HfPtSi [Pnma], Al substituting for Pt, 1 in 8 | r²SCAN+rVV10 (remark: doubtful: it includes the strain energy of another functional's geometry) | substitution energy E_sub: 2.1 eV
AuIn2 [Fm-3m], As substituting for Au, 1 in 8 | MACE-MPA-0 (machine-learned potential) | substitution energy E_sub: 0.7 eV